Calculated properties

* the aqueous cleavage of the Ge-H bond of GeH(SiH3)2-H (a cluster model of SiGe) by acid hydrolysis with H3O⁺, 3 further explicit waters, etchant at 1 mol/L, direct path with no adduct: LC-ωPBE-D3(BJ)/SMD//B3LYP-D4 (remark: this method missed its lab check; the change with temperature is unreliable; ωB97M-V's barriers for Ge and SiGe are far above those from measured etch rates) log10 of the Eyring rate per bond in s⁻¹ (80 °C, 1 mol/L of etchant) -11.4, log10 of the Eyring rate per bond in s⁻¹ (160 °C, 1 mol/L of etchant) -8.5
* wet-etch step in which aqueous H3O⁺ breaks the Si-Cl bond of Si(SiH3)3-Cl (a model cluster for silicon previously etched with a halogen) by acid hydrolysis, etchant at 1 mol/L, no additional explicit waters, direct adduct-free path: ωB97M-V/C-PCM//B3LYP-D4 (remark: this method missed its lab check; the change with temperature is unreliable; with so few waters the barrier may be far off) log10 of the Eyring rate per bond in s⁻¹ (80 °C, 1 mol/L of etchant) -13.3, log10 of the Eyring rate per bond in s⁻¹ (160 °C, 1 mol/L of etchant) -9.5
* oxidative attack of Br2 on the In–N bond of the InCl2(H2O)–NH2 cluster model of InN in water, stepwise oxidative pathway, 1 M etchant, 3 added explicit waters: PBE0-D3(BJ)/SMD//B3LYP-D4 (remark: this method missed its lab check; the change with temperature is unreliable; rough, as its top isn't a saddle; the metal has fewer neighbors than in many solids, so may react far more easily than its film; the metal may hold too few waters; ωB97M-V's barriers on metals are below measured ones) log10 of the Eyring rate per bond in s⁻¹ (80 °C, 1 mol/L of etchant) 0.6
* H2O2-induced Ge–Ge bond oxidation in a Ge(GeH3)3-GeH3 cluster modeling elemental Ge under aqueous conditions, extra explicit H2O: 3, etchant: 1 mol/L, mechanism: one-step oxidation: PBE0-D3(BJ)/SMD//B3LYP-D4 (remark: this method missed its lab check; another saddle is lower in this method; ωB97M-V's barriers for Ge and SiGe are far above those from measured etch rates) log10 of the Eyring rate per bond in s⁻¹ (25 °C, 1 mol/L of etchant) -16.0